DFT results

## H2O impurity (one molecule, intact or as two OH) in underdense amorphous InGaZnO₄ (4.75 g/cm³), at a site beside a void where it rests at charge 0 as two hydroxyls, with O bonded to In at 2.08 Å, In at 2.10 Å, and O bonded to In at 2.03 Å
HSE results
remark: a learned potential made the glass; not checked against measurements, and a related check on crystals missed; one site in one model
energy difference ΔE (two hydroxyls minus intact molecule): -0.50 eV